First-principles data

- isolated slab with 6 metal-atom layers built from bulk ferroelectric Pca21 HfO2 in the (100) orientation, polar axis ∥ c, uncapped, 1×2 cell, Hf-site Ca doping in the surface cation plane, 1 Ca and 1 O vacancy per 51 Å²: r2SCAN on r2SCAN+rVV10 geometries (remark: the same calculation in r2SCAN+rVV10 missed its lab check; the doped film is only metastable; the doped film is only metastable with the dopants in the middle; includes a rearrangement of a face with the dopants in the middle) segregation energy from the film's middle (negative if favorable) -1.415 eV per Ca
- freestanding anatase (I41/amd) TiO2 (101) slab with 6 cation layers, 2×1 cell, bare, 1 Ca on Ti sites and 1 O vacancy per 39 Å² cell, dopants in the outermost cation layer: r2SCAN on r2SCAN+rVV10 geometries (remark: the same calculation in r2SCAN+rVV10 missed its lab check) segregation energy from the film's middle (negative if favorable) -1.083 eV per Ca